When the MoCl$_{4}$/MoSi$_{2}$(112) adsorption system (tetragonal phase, Si-terminated, 16.9 Si/nm² preadsorbed) (1.24 nm² cell) is calculated with rev-vdW-DF2 (remark: the surface itself rearranges; the layer rearranges into a lower form than its reference; the layer has a lower arrangement that the search missed), the net Bader charge on the adsorbate is -1.29 e, the work function change on adsorption is 0.48 eV and the highest harmonic wavenumber of the adsorbate is 350 cm-1.
We ran r2SCAN+rVV10 on a C atom (in C8H21N2Si; bonded to 3 H and C; one of 6 alike) of reacted SiH2(NHtBu)2 (split into C8H21N2Si (on Si) and H (on Si)) on bare Si(100), with buckled dimers (p(2×2)) (coverage 0.42 per nm²) (remark: other products may be lower) and found that its shortest bond length C-H is 1.09 Å, its longest bond length C-H is 1.10 Å, its bond length C-C is 1.53 Å and its height above the adsorbate-free surface's top heavy atom is 2.6 Å.
When the aqueous cleavage of the Ge-Si bond of GeH(OH)2-SiH3 (a cluster model of SiGe) by F⁻ with NH4⁺ (3 further explicit waters, etchant at 1 mol/L, its parts already together, associative path) is calculated with ωB97M-V/C-PCM//B3LYP-D4 (remark: this method missed its lab check), the Gibbs energy of the product complex relative to the separated reactants (25 °C) is 14.5 kJ/mol.
We ran harmonic transition-state theory on r2SCAN+rVV10//rev-vdW-DF2 on the surface step Rh(acac)(CO)$_{2}$* → Rh(acac)(CO)* + CO* on B-precovered Rh(211) (11.2 B/nm²) (1.78 nm² cell, acac: acetylacetonate) (remark: the same calculation in rev-vdW-DF2 missed its lab check on clean surfaces' barriers; the surface itself rearranges; the slab's lower magnetic state isn't used; may be too fast, as any rise to the separated fragments isn't counted) and found that its log10 of the forward rate constant in s⁻¹ (200 °C) is 11.4, its log10 of the forward rate constant in s⁻¹ (300 °C) is 11.7, its log10 of the forward rate constant in s⁻¹ (400 °C) is 11.9 and its log10 of the reaction probability per collision from the gas (300 °C) is 0.0.
When one Kr atom in SnO$_{2}$ glass (at one cell's bottleneck, in a ring of 5 Sn and 5 O atoms, centred 1.62 Å from the nearest atom of the undisturbed glass, closest contact Kr to O 2.47 Å) is calculated with r2SCAN on r2SCAN+rVV10 geometries (remark: not checked against measurements; a learned potential made the glass; bonds of the glass change), the barrier to permeation (highest point of the easiest path through the glass, relative to the free gas) is 5.41 eV and the barrier to diffusion (highest point of the easiest path through the glass, relative to the lowest site) is 4.71 eV.
When the gas-phase dissociation SbCl3(SMe2) → SbCl3 + Me2S is calculated with B2GP-PLYP-D3(BJ)//ωB97X-D3(BJ) (remark: not checked against measurements), the bond dissociation energy at 0 K is 0.46 eV.
We ran HSE06 on a defect pair of an aluminum-on-boron substitution and boron on the nitrogen site (Al$_\text{B}$–B$_\text{N}$) in hexagonal boron nitride (at the measured lattice, charge +1, spin 1/2, about Cs symmetry, nucleus: N with 3 B at 1.45 Å, 3.15 Å from the atom with the most spin, mean of 2 alike) and found that its principal ¹⁴N hyperfine value (smallest in size) is 1.59 MHz, its principal ¹⁴N hyperfine value (middle in size) is 1.65 MHz, its principal ¹⁴N hyperfine value (largest in size) is 5.14 MHz and its core-polarization part of the isotropic ¹⁴N hyperfine coupling is -1.02 MHz.
When the surface reaction Al(N(CH$_{3}$)$_{2}$)Cl$_{2}$(ads) → Al(N(CH$_{3}$)$_{2}$)Cl(ads) + Cl(ads) on aluminum-terminated Ni$_{2}$Al$_{3}$(10$\bar{1}$1) is calculated with rev-vdW-DF2, the Al-Cl distance in the transition state (breaking bond) is 3.47 Å, the magnitude of the transition state's imaginary frequency (rigid slab) is 55 cm-1, the net Bader charge on the adsorbate in the transition state is -1.56 e and the zero-point correction to the forward barrier is -0.02 eV.
We ran RPBE on rescaled rev-vdW-DF2 geometries on B diffusion toward the bulk at the (100) face of Ni in its ferromagnetic state (1.8 B atoms/nm², from its most stable site on the surface to that up to 2.15 Å deep) (remark: not checked against measurements) and found that its overall barrier (without zero-point energy) is 0.84 eV.
When Si on Sb's site next to interstitial H in zinc-blende GaSb (space group F-43m) (charge 0, C3v symmetry) is calculated with r²SCAN, the bond length H-Si (at the defect, 64-site cell, one k-point) is 1.560 Å and the net spin moment is 0 μB.
We ran optB88-vdW on rev-vdW-DF2 geometries on an ordered monolayer of the amine C6H7N (R-NH2 → RNH2*, R = phenyl) on clean rutile GeO$_{2}$(110) slab (4.2 molecules per nm², 3 per cell) (remark: this kind of calculation missed its lab check; sensitive to the slab's thickness; such changes were mostly too negative; not every molecule is bonded to the surface) and found that its change in work function on coating (the step in the vacuum level, with no band bending) is -2.44 eV.
When calcium diffusion by exchange with a vacancy in ditungsten carbide (W$_{2}$C) (space group No. 162) (on W's site, paired with a vacancy of W) is calculated with r²SCAN, the Bader charge of Ca (at the transition state) is 1.22 e, the magnetic moment of Ca (at the transition state) is 0.01 μB, the relaxation volume (at the transition state) is 4.7 Å³ and the shortest Ca-C distance (at the transition state) is 2.23 Å.
When a defect pair of a lithium-on-gallium substitution and an oxygen vacancy (Li$_\text{Ga}$–V$_\text{O}$) in β-gallium oxide (space group No. 12) (on the Ga site with 6 O neighbours at a mean 2.00 Å and the O site with 3 Ga neighbours at a mean 1.87 Å, net spin 1 μB at charge -1 and 0 μB at charge -2, in a metastable form at charge -1) is calculated with DD-r2SCAN (remark: one charge is never the lowest (negative U); the host also self-traps holes; such values missed their lab check), the emission width at 0 K (hole capture at charge -2) is 0.53 eV.
We ran r2SCAN+rVV10//rev-vdW-DF2 on the reaction SiH2I2* → SiH2I* + I* on Si-terminated IrSi(011) (axes b < a < c) precovered with 19.1 Ir per nm² (1.57 nm² cell) (remark: the same calculation in rev-vdW-DF2 missed its lab check on clean surfaces' barriers; the surface itself rearranges; the saddle is mainly another motion than the bond's breaking) and found that its energy of the transition state relative to the gas-phase reactant is -1.42 eV.
We ran optB86b-vdW on r2SCAN geometries on indium at an interstitial site (In$_\text{i}$) in palladium silicide (Pd$_{2}$Si) (space group No. 189) (remark: not checked against measurements) and found that its solution energy (against bulk In) is 0.61 eV.
When a defect pair of a nitrogen-on-oxygen substitution and a zirconium-on-lanthanum substitution (N$_\text{O}$–Zr$_\text{La}$) in hexagonal lanthanum oxide (space group No. 164) (charge +1, spin 1/2, on the O site with 6 La at a mean 2.73 Å, about C1 symmetry, nucleus: La with 6 O at 2.36 to 2.81 Å and 1 N at 2.64 Å, 2.64 Å from the atom with the most spin) is calculated with HSE06 (remark: this charge is never the stable one; the isotropic part lacks core polarization), the isotropic ¹³⁹La hyperfine coupling a is 140 MHz and the axial ¹³⁹La hyperfine coupling b (A∥ = a + 2b) is 41.1 MHz.